First-principles data

| Crystal | Symmetry | Method | Remark | net magnetic moment μ [μ_B/atom] |
|---|---|---|---|---|
| Sr3AcO3N | Immm, No. 71 | PBE0 | - | 0.0 |
| NaSr2SbO4 | Pmn21, No. 31 | r²SCAN | - | 0.0 |
| B3ON2F | P21, No. 4 | r²SCAN+rVV10 | - | 0.0 |
| Y16InSi11 | P-4 | r²SCAN | - | 0.0 |
| MgGeP2 | I-42d, No. 122 | r²SCAN+rVV10 | - | 0.0 |
| Bi2GeS4 | R-3m, No. 166 | r²SCAN+rVV10 | - | 0.0 |
| KLa4In2N3 | P21/m | r²SCAN | the magnetic order is undecided | 0.0 |
| SrHgS2 | R-3m, No. 166 | r²SCAN | - | 0.0 |
| Mg3Zn7F20 | Cmmm | r²SCAN | - | 0.0 |
| CaFe2O4-type BaLa2O4 | - | r²SCAN+rVV10 | - | 0.0 |
| LiMoSe2 | P-1, No. 2 | r²SCAN+rVV10 | - | 0.0 |
| AlSi2S | R-3m | HSE | - | 0.0 |
| NiGaSn | F-43m, No. 216 | r²SCAN | - | 0.0 |
| NaTi6B10Sb2 | P-3m1, No. 164 | r²SCAN+rVV10 | - | 0.0 |
| Sr3Pb2SnTe6 | C2/m, No. 12 | r²SCAN | - | 0.0 |
| Cs2AuH2 | I4/mmm | r²SCAN+rVV10 | - | 0.0 |